Computed values

## CBi (P-3)
r²SCAN+rVV10 results
formation energy: 0.03 eV per atom

## Bi2Fe2O5 (I4/mmm)
r²SCAN+U+rVV10 results
formation energy: -1.24 eV per atom

## PtPd2V2 (Immm)
r2SCAN meta-GGA results
formation energy: -0.43 eV per atom

## Cr2W2N3 (P-3m1)
r2SCAN meta-GGA results
formation energy: -0.58 eV per atom

## MgB2C6 (P2_1/c)
r2SCAN meta-GGA results
formation energy: -0.07 eV per atom

## NbF (C2/m)
r²SCAN+rVV10 results
formation energy: -2.04 eV per atom

## MoLi2P5O15 (P2_1/m)
r²SCAN+U+rVV10 results
formation energy: -2.38 eV per atom

## Sn3O2 (P2)
r²SCAN+rVV10 results
formation energy: -1.13 eV per atom

## CoMg2O4 (P4_122)
r²SCAN+U results
formation energy: -2.15 eV per atom

## OsSe6 (P2_1)
r²SCAN+rVV10 results
formation energy: -0.06 eV per atom

## AgPt (P6_3/mmc)
r2SCAN meta-GGA results
formation energy: -0.07 eV per atom

## ZnRhTa2 (P4/mmm)
r2SCAN meta-GGA results
formation energy: -0.35 eV per atom

## Hf2TeSe (P-6m2)
r2SCAN meta-GGA results
formation energy: -1.02 eV per atom

## Sn2GaSb (I-42d)
r²SCAN+rVV10 results
formation energy: -0.02 eV per atom

## NbIn3S6 (C2/m)
r²SCAN+rVV10 results
formation energy: -0.79 eV per atom

## La2AlCr2N5 (Cmmm)
r2SCAN meta-GGA results
formation energy: -0.96 eV per atom

## In2SnO4 (P21/c)
r²SCAN+rVV10 results
formation energy: -1.73 eV per atom

## ReWCN (P6_3/mmc)
r2SCAN meta-GGA results
formation energy: -0.18 eV per atom

## NbNiAg3O5 (P1)
r²SCAN+U results
formation energy: -1.38 eV per atom

## Ga2CuO4 (Pmma)
r²SCAN+U results
formation energy: -1.73 eV per atom
measured: Ga2CuO4 (Fd-3m): formation enthalpy -1228 kJ/mol (298 K)

## Mn3Co2Ge5 (C2/m)
r2SCAN meta-GGA results
formation energy: -0.07 eV per atom

## PdLiNaSe2 (Cmc2_1)
r²SCAN+rVV10 results
formation energy: -0.94 eV per atom

## CuYLa2O5 (P2_1/m)
r2SCAN meta-GGA results
formation energy: -3.17 eV per atom

## Sr2NbMoO6 (I4/m)
r2SCAN meta-GGA results
formation energy: -2.92 eV per atom

## Al2ZnS4 (Pc)
r²SCANh results
formation energy: -1.23 eV per atom

## Ni13Ca7 (P-6m2)
r2SCAN meta-GGA results
formation energy: -0.10 eV per atom

## NbN2 (C2/m)
r2SCAN meta-GGA results
formation energy: -0.88 eV per atom

## TiV4NiGa2 (P-4m2)
r2SCAN meta-GGA results
formation energy: -0.28 eV per atom

## InGdO2 (P3m1)
r2SCAN meta-GGA results
formation energy: -2.66 eV per atom

## PtSbS (P2_13)
rev-vdW-DF2 results
formation energy: -0.42 eV per atom

## MoMn2MgO6 (Ibca)
r²SCAN+U results
formation energy: -2.22 eV per atom

## Nb2Fe (I4/mmm)
DFT (PBEsol) results
formation energy: 0.02 eV per atom